When TiCo6Si6 [P6/mmm] is calculated with SevenNet-l3i5 (machine-learned potential), the elastic constant C44 is 80.81 GPa, the Poisson's ratio (Hill average) is 0.317, the longitudinal speed of sound in a polycrystal is 7.305 km/s, the transverse speed of sound in a polycrystal is 3.781 km/s and the elastic Debye temperature is 554.0 K. We ran SevenNet-0 (machine-learned potential) on BaSrRu2O6 [P4/mmm] and found that its elastic constant C44 is 61.71 GPa, its Poisson's ratio (Hill average) is 0.337, its longitudinal speed of sound in a polycrystal is 5.622 km/s, its transverse speed of sound in a polycrystal is 2.788 km/s and its elastic Debye temperature is 396.0 K. When CoNi2Cu2 [R3m] is calculated with EAM (force field), the elastic constant C44 is 61.99 GPa, the Poisson's ratio (Hill average) is 0.292, the longitudinal speed of sound in a polycrystal is 5.246 km/s, the transverse speed of sound in a polycrystal is 2.842 km/s and the elastic Debye temperature is 421.0 K. When wurtzite InSb [P63mc] is calculated with PET-OMAD-S+D3(BJ) (machine-learned potential), the elastic constant C44 is 15.71 GPa, the Poisson's ratio (Hill average) is 0.312, the Vickers hardness (empirical estimate) is 2.730 GPa, the longitudinal speed of sound in a polycrystal is 3.352 km/s, the transverse speed of sound in a polycrystal is 1.752 km/s and the elastic Debye temperature is 181.3 K. In the lab, InSb (F-43m) shows a longitudinal speed of sound of 3.8 km/s, a transverse speed of sound of 1.91 km/s (293 K) and a Debye temperature of 208 K (from elastic constants). In the lab, InSb (sphalerite, F-43m) shows a Poisson's ratio of 0.27 and a Knoop hardness of 2.2 GPa (25 g load).